DFT results

crystal & symmetry & system & method & result & measured \\
\hline
LiAg2 & P2/m & +1.5% uniaxial strain along [010] & SevenNet-l3i5 (machine-learned potential) & lowest optical phonon at the zone centre (negative if imaginary) 50.68 cm⁻¹ & - \\
V2Zr2GeSi & P4mm & - & SevenNet-l3i5 (machine-learned potential) & lowest optical phonon at the zone centre (negative if imaginary) 107.9 cm⁻¹ & - \\
Ga3AsSb2 & I-4m2 & - & PBE & lowest optical phonon at the zone centre (negative if imaginary) 55.07 cm⁻¹ & - \\
Ba2ZrPbO6 & P4/mmm & - & SevenNet-l3i5 (machine-learned potential) & lowest optical phonon at the zone centre (negative if imaginary) -46.56 cm⁻¹ & - \\
alpha-SnSe & - & [001], [100] shear strain component = +1.2% & rVV10 & lowest optical phonon at the zone centre (negative if imaginary) 23.73 cm⁻¹ & - \\
GaScYN3 & I4mm & - & PBEsol & lowest optical phonon at the zone centre (negative if imaginary) -170.8 cm⁻¹ & - \\
MoTi4N5 & P-6m2 & - & PET-OMat-S (machine-learned potential) & lowest optical phonon at the zone centre (negative if imaginary) 111.3 cm⁻¹ & - \\
beta-tin Si & I41/amd & - & PBEsol & lowest optical phonon at the zone centre (negative if imaginary) 119.1 cm⁻¹ & - \\
TiIn2MgS6 & R3 & - & PBEsol & lowest optical phonon at the zone centre (negative if imaginary) 68.59 cm⁻¹ & - \\
TiMo3 & R-3m & - & MACE-MPA-0 (machine-learned potential) & lowest optical phonon at the zone centre (negative if imaginary) 177.1 cm⁻¹ & - \\
PdCo3Si4 & R3 & - & GFN1-xTB (tight binding) & lowest optical phonon at the zone centre (negative if imaginary) 121.1 cm⁻¹ & - \\
ZrSe2 & Fm-3m & - & vdW-DF-cx & lowest optical phonon at the zone centre (negative if imaginary) 120.2 cm⁻¹ & - \\
ZnSiN2 & P3m1 & - & revPBE & lowest optical phonon at the zone centre (negative if imaginary) 157.8 cm⁻¹ & - \\
Al3HgLa & I4mm & - & PET-MAD-S 1.6 (machine-learned potential) & lowest optical phonon at the zone centre (negative if imaginary) 61.09 cm⁻¹ & - \\
Sb2SeTe2 & - & sheet, +0.5% biaxial strain in its plane & PBE & lowest optical phonon at the zone centre (negative if imaginary) 41.87 cm⁻¹ & - \\
orthorhombic TiBaO3 & - & +3% strain applied along the [010] axis & PBE & lowest optical phonon at the zone centre (negative if imaginary) 130.3 cm⁻¹; mean electronic relative permittivity 5.288; long-wavelength refractive index (mean over directions) 2.300 & unstrained TiBaO3 (P4mm): electronic permittivity 5.8 (square of refractive index); unstrained TiBaO3 (orthorhombic, Amm2): refractive index 2.395 (at 589 nm, least principal value) \\